Simulation summary

Within PET-MAD-S 1.6 (machine-learned potential), Bi substituting for Se (site 2 of 6) in HfPt3Se6Te2 [P3m1] (1 in 18) (remark: doubtful: it includes the strain energy of another functional's geometry) is found to have an energy of substitution of 0.38 eV.
Within DFT-LDA, a neutral aluminum-on-phosphorus antisite defect (site 1 of 3) in Ga<sub>6</sub>Al<sub>2</sub>P<sub>3</sub>As<sub>5</sub> [Pm, #6] (32-atom cell) (remark: doubtful) is found to have a total magnetic moment per cell of 0.000 Bohr magnetons.
Within r2SCAN+rVV10, ordered Ga<sub>0.4</sub>Al<sub>0.6</sub>N(110) surface [I4/mmm, #139] (8.2 Å film) (remark: doubtful: it includes the strain energy of another functional's geometry) is found to have a surface formation energy of 1.57 J/m^2.
The (010) surface of Pb3S2Se [Immm] (12.0 Å film) was studied in HSE, where its calculated energy band gap equals 1.83 eV.
Au<sub>2</sub>Ag<sub>8</sub>Zn(001) surface [C2/m, #12] (12.3 Å film) was studied in GGA-PBEsol, where its mean density of states in a window of roughly ±0.2 eV centred on E<sub>F</sub> equals 0.276 states/eV per atom.
RhPt4 [I4/m] was studied in vdW-DF, where its mean density of states in a window of roughly ±0.4 eV centred on E<sub>F</sub> equals 1.611 states/eV per atom.
Within GGA-PBEsol, Ti3FeIr2 [P4/mmm] is found to have an elastic stiffness coefficient c<sub>33</sub> of 342.0 GPa, an elastic stiffness coefficient c<sub>44</sub> of 78.33 GPa, a Hill-averaged Poisson ratio of 0.329, a polycrystalline P-wave velocity of 5.515 km s⁻¹, an aggregate shear-wave velocity V<sub>S</sub> of 2.785 km s⁻¹ and a Debye temperature (elastic) of 386.8 K.
Within SCAN+rVV10, Pd6AlIn [Fm-3m] is found to have a mean atomic volume of 15.0 Å³ per atom.